Computed values

Formula  Space group  Functional  Energy separation between the two highest valence bands [eV]
C6H4Br2  P21/c, no. 14  r2SCAN+rVV10  0.00
YHoGeI2  P3m1, no. 156  r2SCAN+rVV10  0.00